DFT results

cubic gallium antimonide in Pa-3, at 2 GPa by SCAN (remark: doubtful: it includes the strain energy of another functional's geometry) => ΔH relative to R-3m -279.2 meV per atom
orthorhombic ordered Mg0.75Zn0.25S in Cmmm, at 6 GPa by r²SCAN+D4 (remark: doubtful: it includes the strain energy of another functional's geometry) => ΔH relative to R-3m 2.53 meV per atom